Cd3Se2Te2Zn in R3m, No. 160, Va_Cd[0] center (next to 3 Se and 1 Te), 32-atom supercell, elemental reference states by PBEsol -> energy of formation 2.87 eV
Hg2Se2Te5Zn5 in P1, No. 1, Va_Se[0] center (next to 1 Hg and 3 Zn), 28-atom supercell, elemental reference states by HSE06 (remark: doubtful: it includes the strain energy of another functional's geometry) -> energy of formation 2.16 eV
HfZr5C5 in P-1, neutral Zr vacancy (site 1 of 3), 33-atom cell, from the pure elements by HSE06 (remark: doubtful: it includes the strain energy of another functional's geometry) -> energy of formation 5.81 eV
GeLaPRu2 in I4mm, No. 107, La_i[0] center, 25-atom supercell, elemental reference states by optB86b-vdW (remark: doubtful: it includes the strain energy of another functional's geometry) -> energy of formation 6.02 eV
Nb5Ir4Zn in P4/mmm, neutral Ir vacancy (site 2 of 2), 40-atom cell, from the pure elements by PET-OMat-S (machine-learned potential) -> energy of formation 2.81 eV
Ca3In12Y in P4/mmm, No. 123, Va_In[0] center (site 2 of 5), 32-atom supercell, elemental reference states by r²SCAN -> energy of formation 0.96 eV
As4Ga5Sb in I-4m2, No. 119, Cu_i[0] center, 30-atom supercell, elemental reference states by PBEsol -> energy of formation 1.68 eV
Al5RhW2 in P4/mmm, No. 123, Va_Al[0] center (next to 6 Al, 2 Rh and 4 W), 32-atom supercell, elemental reference states by r²SCAN (remark: doubtful) -> energy of formation 2.29 eV
Cd4Hg4S5Te3 in Pm, No. 6, Va_S[0] center (site 4 of 5), 32-atom supercell, elemental reference states by PET-OMat-S+D3(BJ) (machine-learned potential) -> energy of formation 1.22 eV
Ag2LaPd4 in I4/mmm, No. 139, Va_Ag[0] center, 28-atom supercell, elemental reference states by SOGGA (remark: doubtful: it includes the strain energy of another functional's geometry) -> energy of formation 2.00 eV
Ba2Ga7Sn in P-4m2, neutral Ga vacancy (site 3 of 5), 30-atom cell, from the pure elements by vdW-DF-cx (remark: doubtful: it includes the strain energy of another functional's geometry) -> energy of formation 0.78 eV
Cu2ZrSSeTe in P-1, neutral Se-on-Cu antisite (next to 1 Cu, 2 S, 2 Se and 2 Zr), 24-atom cell, from the pure elements by TM (remark: doubtful: it includes the strain energy of another functional's geometry) -> energy of formation 1.29 eV
HgPb5Te6 in C2/m, No. 12, Va_Pb[0] center (site 3 of 3), 36-atom supercell, elemental reference states by HSE06 (remark: doubtful: it includes the strain energy of another functional's geometry) -> energy of formation 2.00 eV
HfPt2S3Se3 in P3m1, No. 156, Va_S[0] center (site 1 of 3), 36-atom supercell, elemental reference states by r²SCAN+D3(BJ)-ATM+SOC -> energy of formation 2.47 eV
B4Co4MgSc in P4/mmm, No. 123, Co_B[0] center (site 1 of 2), 40-atom supercell, elemental reference states by PBEsol -> energy of formation 1.86 eV
Mo3ReS7Te in Pm, No. 6, Va_S[0] center (site 2 of 7), 24-atom supercell, elemental reference states by r²SCAN+rVV10 -> energy of formation 3.58 eV